DFT results

compound  system  functional  remark  reaction enthalpy at 298 K [eV]
reaction MoF6(g) + 3/2 N2H4(g) → Mo(s) + 3/2 N2(g) + 6 HF(g), per Mo atom deposited  -  CCSD(T) with measured sublimation enthalpies  -  -2.55
reaction Ru(dmbd)(CO)3(g) + 2 CH3CH(CH3)OH(g) → Ru(s) + 2 CH3C(CH3)O(g) + 2 CH3CCH(g) + 3 HCHO(g)  dmbd: 2,3-dimethylbutadiene  ωB97M(2) with measured sublimation enthalpies  the same calculation in ωB97M-V missed its lab check  6.97
reaction 1/2 [RhCl(PF3)2]2(g) + 1/10 Si2H6(g) → Rh(s) + 2 PF3(g) + 1/5 SiCl2(g) + 3/5 HCl(g)  -  ωB97M(2) with measured sublimation enthalpies  the same calculation in ωB97M-V missed its lab check  1.05
the reaction Ti(CH3)Cl3(g) + 7/6 Si3H8(g) → TiSi2(s) + 3/2 SiCl2(g) + 25/6 H2(g) + CH4(g)  -  ωB97M-V with measured sublimation enthalpies and rev-vdW-DF2's formation energy of the solid  this method missed its lab check  -0.49
reaction Ir(CH2CHCHCH2)Cp(g) + 1/2 H2(g) → Ir(s) + CpH(g) + CH2CHCHCH2(g)  -  CCSD(T) with measured sublimation enthalpies  -  -0.05
reaction MoI4(g) + 3 SiH3CH3(g) → MoSi2(s) + SiI4(g) + 9/2 H2(g) + 3 CH3(g)  -  CCSD(T) with measured sublimation enthalpies and rev-vdW-DF2's formation energy of the solid  -  1.77
the reaction 1/2 [Cu(Me-amd)]2(g) + [AlCl3]2(g) + 5/2 H2(g) → CuAl2(s) + CH3CHNCH3(g) + HCN(g) + 6 HCl(g)  Me-amd: N,N'-dimethylacetamidinate  ωB97M-V with measured sublimation enthalpies and rev-vdW-DF2's formation energy of the solid  this method missed its lab check  8.24